{"compound": "bare (110) face of molybdenum", "system": "reaction SiH2(NEt2)2 → C8H21N2Si* + H* (by C-H scission; SiH2(NEt2)2 = bis(diethylamino)silane) at a full inhibitor layer of butanethiol (bound by BuSH → C4H9S* + ½ H2; 5.9 per nm²), less one molecule per cell,, A = 1.54 nm² per cell", "method": "r2SCAN+rVV10", "remark": "not checked against measurements", "reaction energy (from the separated reactants to the adsorbed products) [eV]": 0.08}
{"compound": "fluorinated anatase TiO2(101) (10.3 F nm⁻²)", "system": "reaction Ti(acac)* + F* + Hacac(g) → Ti(acac)2* + HF(g) at a top Ti atom (originally bonded to 4 O and 2 F), surface area of 1.16 nm² per cell", "method": "HSE06-D3(BJ)//r2SCAN+rVV10", "remark": "not checked against measurements; crowded by its periodic images", "reaction energy of the ligand's uptake [eV]": 0.31}
{"compound": "thermally driven ALD of Rh on Rh(111) with rhodium 2,4-pentanedionate, Rh(C5H7O2)3, followed by (CH3)3CNH2", "system": "doses: 10 Pa for 2 s then 100 Pa for 10 s, with 5 s purges, acac: acetylacetonate", "method": "a mean-field microkinetic model on RPBE//rev-vdW-DF2 (worse than guessing on published processes)", "remark": "this model missed its lab check; the model has no sink for the precursor's carbon, so any that stays limits growth; no growth of Rh, with solid C favoured; that may be false, as this functional puts deposition too far uphill", "net Rh growth per cycle (400 °C) [atoms/nm²]": 0.00}
{"compound": "gaseous MoCp(allyl)(CO)", "system": "name: (allyl)(carbonyl)(cyclopentadienyl)molybdenum", "method": "ωB97M-V//ωB97X-D3(BJ)", "Mo 4d share of the extra electron's orbital in the relaxed anion [%]": 58, "C 2p share of the extra electron's orbital in the relaxed anion [%]": 25, "O 2p share of the extra electron's orbital in the relaxed anion [%]": 14, "root-mean-square radius of the extra electron's orbital in the relaxed anion [Å]": 1.8}
{"compound": "amorphous SiO2 surface model (OH coverage = 4.1 nm⁻²)", "system": "gain peak (mostly the antisymmetric C-H stretch of CH3 bonded to Si) in the infrared difference spectrum (after less before, reacting groups only, field normal to the surface, 20 cm-1 line width) of the step O-H* + SiMe3Cl → O-SiMe3* + HCl, in-plane cell area of 1.5 nm²", "method": "r2SCAN+rVV10", "remark": "such values missed their lab check in r2SCAN+rVV10; one small patch, and a learned potential made the glass; the product may have lower forms", "harmonic wavenumber [cm-1]": 3098}
{"compound": "gaseous Zr(MeCp)(OMe)⁻", "system": "doublet, anion of: methoxo(methylcyclopentadienyl)zirconium", "method": "ωB97X-D3(BJ)", "remark": "a ground state's spin is unsure", "shortest Zr-C distance (center to ligand) [Å]": 2.503, "longest Zr-C distance (center to ligand) [Å]": 2.614, "Zr-O distance [Å]": 1.951, "MeCp-Zr-O angle [degrees]": 178}
{"compound": "L12 Al3Lu", "space_group": "Pm-3m", "system": "crystal structure from r2SCAN", "method": "PBEsol + Boltzmann transport with a constant mean free path", "remark": "the same calculation in r2SCAN missed its lab check", "apparent carrier density from the size of the mean Hall coefficient at 295 K [×10²² cm⁻³]": 4.54, "Hall mobility at 295 K per nm of mean free path [cm²/(V s)]": 1.09}
{"compound": "the first transition state in the aqueous cleavage of the Hf-O bond of Hf(OH)3-OZr(OH)3 (a cluster model of doped or mixed HfO2) by HF2⁻", "system": "3 further explicit waters, etchant at 1 mol/L, a path on which the metal first binds the new group; at this point: Hf-F forms", "method": "ωB97M-V/SMD//B3LYP-D4", "Hf-O Wiberg bond order (bond to the leaving group)": 0.89, "intrinsic atomic orbital charge on the central Hf [e]": 1.74, "intrinsic atomic orbital charge on the leaving O [e]": -0.83, "Hf-F Wiberg bond order (forming bond)": 0.08}
{"compound": "gaseous InMe(NH3)", "system": "name: ammine(methyl)indium", "method": "PBE0-D3(BJ)//ωB97X-D3(BJ)", "remark": "not checked against measurements", "vertical ionization energy [eV]": 6.71, "adiabatic ionization energy [eV]": 6.47}
{"compound": "ferroelectric Pca2_1 Hf0.5Zr0.5O2(001) film sandwiched between Ta-terminated TaN(111) electrodes under short-circuit conditions", "system": "cation-ordered monodomain film of 6 cation layers, rocksalt TaN electrodes strained to the film lattice, sharp interfaces, P relative to cubic fluorite", "method": "spin-polarized r2SCAN+rVV10 on geometries relaxed without spin", "remark": "the same calculation in r2SCAN+rVV10 missed its lab check; the film is so thin that its interfaces distort its middle; an electrode reconstructed; includes any change in the interface's bonding", "change in the electron barrier on polarization switching (pointing away from the electrode minus toward it) [eV]": -0.56}
{"compound": "TiO2 in the rutile structure with Al on 2 of the Ti sites and 1 O site left vacant in 8 formula units", "system": "single-domain epitaxial (001) film at 0 K, biaxial strain of +2%, fixed cell, most stable of the arrangements tested, Cm phase, ideal rutile frame with a ≤ b", "method": "LDA", "remark": "the same calculation in r2SCAN+rVV10 missed its lab check; undoped rutile TiO2 comes out much too soft", "mean static permittivity": 44.1, "static permittivity normal to the film": 74.1, "static permittivity along a": 29.0, "static permittivity along b": 29.0, "static permittivity along c": 74.2}
{"compound": "amorphous ternary oxide containing indium and gallium in a mole ratio of 1 to 5", "system": "O atom (neighbours In at 2.06 Å (which has 6 O), In at 2.08 Å (5 O), In at 2.09 Å (5 O); 2.51 Å from the defect) at interstitial H (charge 0; as H on metal; nearest metals Ga at 2.2 Å, Ga at 2.9 Å, In at 3.1 Å, Ga at 3.3 Å and Ga at 3.3 Å)", "method": "HSE06 on r2SCAN geometries", "remark": "a learned potential made the glass; the structure isn't a minimum in HSE06; this form is never the stable one in HSE06", "isotropic ¹⁷O hyperfine coupling [MHz]": -18.8, "principal ¹⁷O hyperfine value (smallest in size) [MHz]": -14.2, "principal ¹⁷O hyperfine value (middle in size) [MHz]": -14.3, "principal ¹⁷O hyperfine value (largest in size) [MHz]": -27.9}
{"compound": "Ru(cymene)(chd) adsorbed on Ru(0001) precovered with 5.0 H per nm²", "system": "1.59 nm² cell, chd: 1,3-cyclohexadiene, cymene: p-cymene", "method": "rev-vdW-DF2", "remark": "this method missed its lab check on clean surfaces; the search may have missed a lower arrangement of the layer", "adsorption energy (negative if bound) [eV]": -1.72, "change in adsorption energy from the clean surface (positive if weaker) [eV]": 0.12}
{"compound": "Al3Sc", "space_group": "Pm-3m", "system": "interstitial Al (Al_i)", "method": "r2SCAN + dilute-defect thermodynamics", "remark": "not checked against measurements", "effective formation energy at low temperature (stoichiometric crystal) [eV]": 3.18}
{"compound": "wurtzite GaN alloyed with La at 8.33% of the cation sites", "system": "-1% biaxially strained (0001) film, disorder represented by a single Ga44La4N48 SQS, concerted polarization flip through the flat-layered hexagonal structure", "method": "HSE06 on r2SCAN+rVV10 geometries", "remark": "not checked against measurements", "switching barrier [meV per formula unit]": 523.3}
{"compound": "gaseous SrMe2", "system": "name: dimethylstrontium", "method": "B2GP-PLYP-D3(BJ)//ωB97X-D3(BJ)", "remark": "not checked against measurements", "vertical ionization energy [eV]": 6.96, "adiabatic ionization energy [eV]": 6.55, "vertical electron affinity [eV]": 0.61, "adiabatic electron affinity [eV]": 0.70, "anion vertical detachment energy [eV]": 0.71}
{"compound": "InAs", "system": "Mo at an interstitial site (Mo_i), chemical potentials referenced to the elemental phases", "method": "rev-vdW-DF2 with HSE06 band edges", "remark": "a lower state may be missing; not checked against measurements", "formation energy with Fermi level in mid gap [eV]": 3.30, "most stable charge with Fermi level in mid gap [e]": 3}
{"compound": "aqueous-phase scission of the silicon–oxygen bond in Si(OSiH3)2(OCH3)-OSiH3 (a molecular model for SiO2) by HF", "system": "3 additional explicit H₂O, etchant at 1 mol L⁻¹, associative reaction path", "method": "ωB97M-V/SMD//B3LYP-D4", "remark": "this method missed its lab check", "Gibbs energy barrier at 25 °C (largest rise from the reactants or any minimum reached first) [kJ/mol]": 65.6, "log10 of the Eyring rate per bond in s⁻¹ (25 °C, 1 mol/L of etchant)": 1.3, "log10 of the second-order Eyring rate constant per bond in L mol⁻¹ s⁻¹ (25 °C, dilute limit)": 1.3}
{"compound": "Si-Si bond cleavage in SiH(OSiH3)2-SiH3 (a cluster model of the native oxide on silicon) by OH⁻ in aqueous solution", "system": "3 additional explicit H₂O, etchant at 1 mol L⁻¹, associative reaction path", "method": "LC-ωPBE-D3(BJ)/SMD//B3LYP-D4", "remark": "this method missed its lab check", "Gibbs energy of the reactant complex relative to the separated reactants (25 °C) [kJ/mol]": 43.9, "Gibbs energy of the first intermediate relative to the separated reactants (adduct, 25 °C) [kJ/mol]": 0.9, "Gibbs energy of the second transition state relative to the separated reactants (Si-Si breaks, 25 °C) [kJ/mol]": 30.1, "Gibbs energy of the second intermediate relative to the separated reactants (with the bond broken and a new group on the center, 25 °C) [kJ/mol]": 4.1, "Gibbs energy of the product complex relative to the separated reactants (25 °C) [kJ/mol]": -122.4}
{"compound": "gas-phase reaction LaCl2I → LaCl2 + I", "method": "ωB97M(2)//PBE0-D3(BJ)", "remark": "not checked against measurements", "bond dissociation enthalpy at 298 K [kJ/mol]": 377.0}
{"compound": "Al2O3 on Ge(001)", "system": "Ge atom (bonded to 1 H at 1.54 Å, 1 O at 1.88 Å and 2 Ge at 2.41 Å; 0.9 Å into the Ge from the interface) in a stack", "method": "HSE06 ΔSCF", "remark": "atoms' shifts narrowly missed their lab check; one small model of the interface", "core-level Ge 2p binding-energy shift (relative to the mean line inside the Ge) [eV]": 0.84}
{"compound": "InGaZnO4", "space_group": "P2/m", "system": "W-on-In substitution (WIn), with an ordered cation distribution, In sublattice site surrounded by 6 O at 2.19 Å on average, net spin moment 1 μB when the charge is +2 and 2 μB when it is +1", "method": "HISS", "remark": "from an extrapolated curve; such barriers missed their lab check, and real ones can be far lower", "classical capture barrier from the configuration-coordinate curves (hole capture at charge +1) [eV]": 1.19}
{"compound": "the gas-phase ion-pair formation e⁻ + Ta(SiH3)F4 → Ta(SiH3)F3⁺ + F⁻ + e⁻", "method": "ωB97M-V//ωB97X-D3(BJ)", "remark": "not checked against measurements", "thermochemical threshold energy at 0 K [eV]": 9.88}
{"compound": "gas-phase reaction TiCl4(SMe2) → TiCl4 + Me2S", "method": "a collision-limit estimate on r2SCAN-D4//PBE0-D3(BJ)", "remark": "not checked against measurements; at the collision or kT/h limit", "log10 of an upper bound on the high-pressure rate constant in s⁻¹ (300 °C)": 13.1}
{"compound": "Au3Zn", "space_group": "Cmce", "system": "DFT structure at the r2SCAN level, a axis longest and c shortest", "method": "r2SCAN+SOC", "ballistic conductance per area (across the (111) plane) [×10¹⁵ S/m²]": 0.385}
{"compound": "a 5-atom Co cluster on bare θ-TaN(0001), ending in Ta", "system": "unreacted with the surface", "method": "RPBE", "remark": "the same calculation in r2SCAN+rVV10 missed its lab check; its magnetic state differs between methods", "energy of the heaped or upright form less the flat-lying form [eV]": 1.67}
{"compound": "antipolar orthorhombic (Pbca) HfO2 doped with 6.25 cat.% Ce", "system": "film constrained in plane to the (111) net of the polar phase, biaxially strained by -1%, own lowest-energy orientation, alloy modeled by one Hf30Ce2O64 SQS", "method": "PBEsol", "remark": "not checked against measurements", "shortest edge of the pseudocubic cell [Å]": 5.012, "middle edge of the pseudocubic cell [Å]": 5.053, "longest edge of the pseudocubic cell [Å]": 5.217}
{"compound": "an O vacancy holding one H in amorphous In-Ga-Zn oxide (In:Ga:Zn = 2:3:1)", "system": "mean over sites", "method": "DD-PBE0 + transition-state theory with r2SCAN prefactors", "remark": "a learned potential made the glass; not checked against measurements; in r2SCAN it would probably ionise first at some sites", "log10 of the lowest-barrier hop's rate per second (charge +1, H moves among the metals, at 100 °C)": -4.3, "log10 of the lowest-barrier hop's rate per second (charge +1, H moves among the metals, at 250 °C)": 0.6, "log10 of the lowest-barrier hop's rate per second (charge +1, H moves among the metals, at 400 °C)": 3.4}
{"compound": "FeSi-type RhSi", "method": "r2SCAN+SOC + Boltzmann transport", "remark": "the same calculation in r2SCAN missed its lab check", "phonon-limited resistivity at 295 K [μΩ cm]": 64.8, "phonon-limited resistivity at 373 K [μΩ cm]": 79.2, "phonon-limited resistivity at 673 K [μΩ cm]": 114}
{"compound": "rupture of the Si–N linkage of Si(NHSiH3)2(NH2)–NH2 (a molecular model of silicon nitride) by HF and H3O⁺ acting together in water", "system": "1 M pre-complexed etchant, +3 explicit H2O, associative route", "method": "DLPNO-CCSD(T)/CBS//B3LYP-D4 plus ωB97M-V/SMD solvation", "remark": "this method missed its lab check; no saddle was found, so a constrained structure stands in for it", "Gibbs energy of the third transition state relative to the separated reactants (Si-N breaks, 25 °C) [kJ/mol]": -70.2}
{"compound": "Al-site vacancy at the Al/Cu-terminated (001) facet of CuAl (C2/m)", "system": "ideal bulk cut, most stable termination, unit cell with β = 125°", "method": "RPBE + transition-state theory with r2SCAN vibrations", "remark": "the same calculation in r2SCAN missed its lab check on pure metals' adatoms; its lowest form is Cu vacancy plus Cu on Al's site", "log10 of the defect's own diffusion coefficient in cm²/s at 300 °C (along [0-10])": -8.3, "log10 of the surface mass-transport diffusivity δD in cm³/s at 100 °C (along [0-10], stoichiometric crystal)": -28.6, "log10 of the surface mass-transport diffusivity δD in cm³/s at 300 °C (along [0-10], stoichiometric crystal)": -21.9, "log10 of the surface mass-transport diffusivity δD in cm³/s at 400 °C (along [0-10], stoichiometric crystal)": -20.0}
{"compound": "ZnO (P63mc) with Nb on 2.08% of the Zn sites (8.8×10²⁰ cm⁻³)", "system": "periodic array of neutral dopants, at the undoped r2SCAN lattice, site symmetry m, no spin-orbit coupling", "method": "TASK on r2SCAN geometries", "remark": "not checked against measurements; another form is close in energy, and other methods may prefer it; dopant states pin the Fermi level, so the carrier count is an estimate", "band velocity relative to the undoped band's (corrected for the array's band folding, conduction band, at the level that 2 electrons per dopant would reach)": 0.99, "spectral weight kept by the unfolded band (conduction band, at the level that 2 electrons per dopant would reach) [%]": 96, "share of the band on Nb (conduction band, at the level that 2 electrons per dopant would reach) [%]": 0.9, "share of the band on the replaced atom before doping (conduction band, at the level that 2 electrons per dopant would reach) [%]": 0.9}